Computed values

crystal  system  theory  remark  result
non-crystalline In-Ga oxide of metal composition In:Ga = 1:2  O atom (bonded to 1 In and 2 Ga; 3.48 Å from the defect) (the higher in coupling of 2 such) at an O vacancy (charge 0; the missing O was bonded to 3 Ga; nearest metals Ga at 1.6 Å, Ga at 2.0 Å, Ga at 2.1 Å, In at 3.3 Å and Ga at 3.4 Å)  DFT (r2SCAN)  such values missed their lab check; a learned potential made the glass; includes a lasting rearrangement of the glass  electric quadrupole coupling constant C_Q of the O-17 nucleus 4.23 MHz; asymmetry η$_{Q}$ of the quadrupole coupling tensor 0.86
non-crystalline In-Zn oxide of metal composition In:Zn = 5:1  O atom (bonded to 4 In at 2.14 to 2.21 Å), quenched sample no. 5, free of defects  LAK on r2SCAN geometries  such values missed their lab check; a learned potential made the glass  electric quadrupole coupling constant C_Q of the O-17 nucleus 2.45 MHz
amorphous In-Ga-Zn oxide (In:Ga:Zn = 1:3:2)  O atom (bonded to 2 Ga and 1 Zn; 3.64 Å from the defect) at interstitial H (charge -1; as a hydroxyl; nearest metals Ga at 2.4 Å, Ga at 2.7 Å, Ga at 2.7 Å, In at 2.7 Å and In at 2.8 Å)  LAK on r2SCAN geometries  such values missed their lab check; a learned potential made the glass; metals trap two of the electrons, and in HSE06 such forms are almost never as stable as charge +1  electric quadrupole coupling constant C_Q of the O-17 nucleus 4.30 MHz
amorphous InGaZnO_x (In/Ga/Zn molar ratio 2/3/1)  O atom (bonded to 1 In and 3 Ga at 1.88 to 2.55 Å), quenched sample no. 3, free of defects  r2SCAN with semicore states  such values missed their lab check; a learned potential made the glass  electric quadrupole coupling constant C_Q of the O-17 nucleus 4.63 MHz
amorphous In-Zn oxide (In:Zn = 2:1)  O atom (bonded to 3 In and 1 Zn at 2.12 to 2.27 Å), defect-free, quenched sample 7  r2SCAN with semicore states  such values missed their lab check; a learned potential made the glass  electric quadrupole coupling constant C_Q of the O-17 nucleus -2.72 MHz
non-crystalline In-Ga oxide of metal composition In:Ga = 1:5  O atom (bonded to 1 In and 3 Ga; 2.81 Å from the defect) at an O vacancy holding one H (charge +1; as H on metal; the missing O was bonded to 1 In and 2 Ga; nearest metals Ga at 2.0 Å, In at 2.1 Å, Ga at 3.0 Å, Ga at 3.1 Å and Ga at 3.6 Å)  LAK on r2SCAN geometries  such values missed their lab check; a learned potential made the glass  electric quadrupole coupling constant C_Q of the O-17 nucleus 2.69 MHz
amorphous In-Ga-Zn oxide (In:Ga:Zn = 3:1:1)  O atom (bonded to 2 In and 2 Ga; 3.02 Å from the defect) at an O vacancy holding one H (charge -1; as H on metal; the missing O was bonded to 2 In and 1 Ga; nearest metals In at 2.0 Å, Ga at 2.2 Å, In at 2.3 Å, In at 3.4 Å and Ga at 3.6 Å)  DFT (r2SCAN)  such values missed their lab check; a learned potential made the glass; metals trap two of the electrons, and in HSE06 such forms are almost never as stable as charge +1  electric quadrupole coupling constant C_Q of the O-17 nucleus 4.41 MHz; asymmetry η$_{Q}$ of the quadrupole coupling tensor 0.53
amorphous In-Ga-Zn oxide (In:Ga:Zn = 1:1:4)  O atom (bonded to 1 Ga and 2 Zn at 1.84 to 2.01 Å), defect-free, quenched sample 5  r2SCAN with semicore states  such values missed their lab check; a learned potential made the glass  electric quadrupole coupling constant C_Q of the O-17 nucleus 5.27 MHz
non-crystalline Ga-Zn oxide of metal composition Ga:Zn = 1:1  O atom (bonded to 1 Ga and 2 Zn; 3.86 Å from the defect) at an O vacancy holding two H (charge +2; as one H on metal and a hydroxyl; the missing O was bonded to 2 Ga and 1 Zn; nearest metals Zn at 1.7 Å, Ga at 1.8 Å, Ga at 3.0 Å, Ga at 3.1 Å and Ga at 3.6 Å)  DFT (r2SCAN)  such values missed their lab check; a learned potential made the glass; includes a lasting rearrangement of the glass  electric quadrupole coupling constant C_Q of the O-17 nucleus 5.27 MHz; asymmetry η$_{Q}$ of the quadrupole coupling tensor 0.60
non-crystalline Ga-Zn oxide of metal composition Ga:Zn = 1:5  O atom (bonded to 1 Ga and 3 Zn; 3.00 Å from the defect) at an O vacancy holding one H (charge +1; as H on metal; the missing O was bonded to 2 Ga and 1 Zn; nearest metals Ga at 1.9 Å, Ga at 2.0 Å, Zn at 2.6 Å, Zn at 3.0 Å and Zn at 3.4 Å)  HSE06 on r2SCAN geometries  such values missed their lab check; a learned potential made the glass; the sign means little, as η is near 1  electric quadrupole coupling constant C_Q of the O-17 nucleus -3.54 MHz
amorphous InGaZnO_x (In/Ga/Zn molar ratio 1/1/2)  O atom (bonded to 2 In, 1 Ga and 1 Zn; 3.20 Å from the defect) at an O vacancy with one H 4.3 Å away (charge -1; as H on metal; the missing O was bonded to 2 In and 2 Zn; the metals nearest to the vacant site are In at 1.7 Å, Zn at 1.9 Å, Zn at 2.0 Å, Zn at 2.6 Å and Zn at 3.3 Å)  DFT (r2SCAN)  such values missed their lab check; a learned potential made the glass; it may ionize in a larger cell; metals trap two of the electrons, and in HSE06 such forms are almost never as stable as charge +1; includes a lasting rearrangement of the glass  electric quadrupole coupling constant C_Q of the O-17 nucleus 2.26 MHz; asymmetry η$_{Q}$ of the quadrupole coupling tensor 0.63
non-crystalline Ga-Zn oxide of metal composition Ga:Zn = 2:1  O atom (of a hydroxyl; neighbours Ga at 1.93 Å (which has 4 O), Ga at 2.15 Å (6 O); H at 0.966 Å; 0.97 Å from the defect) at interstitial H (charge -1; as a hydroxyl; nearest metals Ga at 2.5 Å, Ga at 2.7 Å, Ga at 3.1 Å, Ga at 3.3 Å and Ga at 3.3 Å)  DFT (r2SCAN)  such values missed their lab check; a learned potential made the glass; metals trap two of the electrons; includes a lasting rearrangement of the glass; the sign means little, as η is near 1  electric quadrupole coupling constant C_Q of the O-17 nucleus -6.78 MHz; asymmetry η$_{Q}$ of the quadrupole coupling tensor 0.90